Calculated properties

LAK on r2SCAN geometries predicts that a Ga atom (bonded to 4 O; to 5 O without the defect; 2.51 Å from the defect) at an O vacancy (charge 0; the missing O was bonded to 3 In and 1 Ga; nearest metals In at 1.5 Å, In at 2.1 Å, Ga at 2.5 Å, In at 2.8 Å and Ga at 3.5 Å) in InGaZnO4 in the amorphous phase (remark: such values missed their lab check; a learned potential made the glass) has a ⁷¹Ga C_Q of 9.8 MHz.